Computed values

When an O atom (bonded to 1 In and 2 Ga at 1.86 to 2.08 Å) in amorphous oxide of In and Ga in the atomic ratio 1:2 (defect-free, melt-quenched sample 5) is calculated with LAK on r2SCAN geometries (remark: such values missed their lab check; a learned potential made the glass), the nuclear quadrupole coupling constant C_Q of ¹⁷O is 3.49 MHz.